Computed values

With LAK, we obtain for Ta5Pd2 in I4/mmm (+1.6% biaxial strain in the (001) plane) a calculated band gap of 0.00 eV.

Calculations on Ga1 La1 Pt1 Zn2 in No. 107 with hybrid DFT (HSE06) yield a calculated band gap of 0.00 eV.

With DFT (LDA), we obtain for C2 N1 Nb1 W2 in No. 38 a calculated band gap of 0.00 eV.

With hybrid DFT (HSE06), we obtain for Ag3 Cu2 in No. 71 a calculated band gap of 0.00 eV.

With hybrid DFT (HSE06), we obtain for ordered In<sub>0.25</sub>Ga<sub>0.75</sub>Sb<sub>0.25</sub>As<sub>0.75</sub> in No. 6 a calculated band gap of 0.59 eV.

Calculations on In1 Ir4 Y1 in No. 216 with hybrid DFT (HSE06) yield a calculated band gap of 0.00 eV.

With DFT (r2SCAN), we obtain for Al1 Nb2 in No. 194 a calculated band gap of 0.00 eV. Measurements on Al1 Nb2 (P42/mnm) find a band gap of 0 eV (a metal, no gap).

Calculations on Na2ZnSiSe2S2 in C2 with optPBE-vdW yield a calculated band gap of 2.58 eV.

With HISS, we obtain for Mn1 V2 in No. 139 (-1% biaxial strain in the (110) plane) a calculated band gap of 0.00 eV.

With HISS, we obtain for NiAs-type ScTe in No. 194 (+1% biaxial strain in the (11-20) plane) a calculated band gap of 0.00 eV.

Calculations on Ca1 Hf1 O3 in No. 12 with DFT (r2SCAN) yield a calculated band gap of 4.23 eV.

Calculations on B3 Ni1 Pt2 in No. 12 with r2SCAN+rVV10 yield a calculated band gap of 0.00 eV.

Calculations on Nb1 Ta4 W1 in No. 12 (+1.6% biaxial strain in the (010) plane, other dimensions held) with hybrid DFT (HSE06) yield a calculated band gap of 0.00 eV.

Calculations on F8 Mg1 O2 V2 in No. 12 with rVV10 yield a calculated band gap of 3.21 eV.

Calculations on Br1 H1 O1 Sr1 in No. 156 with hybrid DFT (HSE06) yield a calculated band gap of 5.55 eV.

With DD-PBE0, we obtain for Br1 Cs1 in No. 194 (on the lattice of CsI) a calculated band gap of 7.19 eV. Experiment gives unstrained Br1 Cs1 (Pm-3m) a band gap of 7.3 eV.